DFT results

aqueous cleavage of the Si-N bond of SiF3-NHSiH3 (a cluster model of silicon nitride) by water (helped by acetic acid), associative pathway, 3 additional explicit waters, etchant concentration 1 mol/L / PBE0-D3(BJ)/SMD//B3LYP-D4 (remark: this method missed its lab check; the change with temperature is unreliable; ωB97M-V's Si-N barriers are far below those from measured etch rates) / log10 of the Eyring rate per bond in s⁻¹ (80 °C, 1 mol/L of etchant) 7.4
Hf1 O4 Zr1 in Pc, substitutional Si impurity at the Hf site adjacent to an O vacancy, polar orthorhombic phase, alternating Hf/Zr (001) layers, charge state +2, O site coordinated by 2 Hf (2.04–2.14 Å) and 1 Zr (2.17 Å) / r²SCAN / Bader charge of Hf (one atom 3.0 Å from the defect's centre) 2.61 e / Bader charge of O (one atom 3.0 Å from the defect's centre) -1.31 e / Bader charge of O (one atom 3.1 Å from the defect's centre) -1.36 e / Bader charge of O (mean over 2 atoms 3.3 Å from the defect's centre) -1.30 e / Bader charge of O (mean over 2 atoms 3.4 Å from the defect's centre) -1.35 e / Bader charge of Zr (one atom 3.7 Å from the defect's centre) 2.69 e
Si-I, vanadium on a lattice site, -1 charge state with 2 unpaired e⁻ / HSE06 (partly with r2SCAN force constants) + T-matrix (remark: not checked against measurements; leaves out scattering by the defect's spin or reorientation; from a small supercell, whose images affect the defect strongly) / resonant phonon-scattering frequency 3.0 THz
Cl on O's site in amorphous Ga-Zn oxide (Ga:Zn = 1:2), at an O site originally bonded to Ga at 1.92 Å, Zn at 1.96 Å, Zn at 1.99 Å, Zn at 2.09 Å / r²SCAN (remark: a learned potential made the glass; not checked against measurements; one site in one model; includes a lasting rearrangement of the glass; in a larger cell the conduction band may take its electrons) / transition level below conduction band (+1/-1) -0.70 eV
transition state 1 of the aqueous reaction in which water, aided by NH3, splits the Si–N bond of the Si nitride model cluster Si(NHSiH3)2(OH)-NHSiH3, 3 further explicit waters, etchant at 1 mol/L, associative path; at this point: Si-O forms / B3LYP-D4/C-PCM / Si-N distance (bond to the leaving group) 1.726 Å / magnitude of the imaginary frequency 93 cm-1 / Si-O distance (forming bond) 2.359 Å / angle between the forming bond and the bond to the leaving group 83 degrees
Si2 Ti1 in Fddd, substitutional Zn impurity at the Si site / r²SCAN (remark: not checked against measurements) / solution energy (against bulk Zn and bulk Si) 1.07 eV
freestanding HfO2 membrane with (111) faces and 3 cation layers, derived from the polar oIII polymorph (Pca2_1), polarized along c, with OH⁻ and H⁺ bound to the positive and negative surfaces respectively, each at a coverage of 1 per 45 Å² / one-shot HSE06 on r2SCAN+rVV10 orbitals and geometries (remark: not checked against measurements; sensitive to the arrangement of H; the k-mesh can miss a band edge) / electron affinity (from the bulk band edge, polarization's positive face) 1.55 eV / electron affinity (from the bulk band edge, polarization's negative face) 1.17 eV
gas-phase DEA reaction BF2(OH2) + e⁻ → BF(OH2) + F⁻ / CCSD(T)//ωB97X-D3(BJ) (remark: not checked against measurements; a ligand is only loosely held, with no true bond) / thermochemical threshold energy at 0 K 1.53 eV
α-quartz SiO2 in P3221, Hf on Si's site next to interstitial F, charge -1 / r²SCAN (remark: such values missed their lab check) / initial-state O 1s binding-energy shift from the perfect crystal (one atom 3.7 Å from the defect's centre) -0.82 eV / initial-state Si 2p binding-energy shift from the perfect crystal (one atom 3.9 Å from the defect's centre) -0.96 eV / initial-state Si 2p binding-energy shift from the perfect crystal (one atom 4.2 Å from the defect's centre) -1.24 eV
Si dangling bond with threefold C back-bonding near the nitrided SiO2/4H-SiC interfaces on the polar c-plane faces, 0.7 Å into the 4H-SiC from interface 1, the Si face, (0001), of 4H-SiC against nitrided SiO2, total charge 0, reaction: Si-H + H′2 → Si-H′ + HH′ / r2SCAN+rVV10 + transition-state theory with a kT/h prefactor (remark: one path at one site in one model; the same calculation in HSE06 missed its lab check) / log10 of the zero-point-corrected forward rate per second (at 125 °C) -17.5 / log10 of the zero-point-corrected forward rate per second (at 400 °C) -4.8 / log10 of the zero-point-corrected reverse rate per second (at 125 °C) -17.5 / log10 of the zero-point-corrected reverse rate per second (at 400 °C) -4.8
aqueous F⁻, singlet / ωB97M-V/SMD//B3LYP-D4 with no outer waters / intrinsic atomic orbital charge on the most negative donor atom -1 e
amorphous In-Zn oxide (In:Zn = 1:2), Zn atom (bonded to 3 O; to 4 O without the defect; 1.90 Å from the defect) at an O vacancy (charge 0; the missing O was bonded to 2 In and 2 Zn; nearest metals In at 1.5 Å, Zn at 1.9 Å, In at 2.6 Å, Zn at 3.0 Å and Zn at 3.0 Å) / HSE06 on r2SCAN geometries (remark: such values missed their lab check; a learned potential made the glass) / quadrupole coupling C_Q of ⁶⁷Zn -21.8 MHz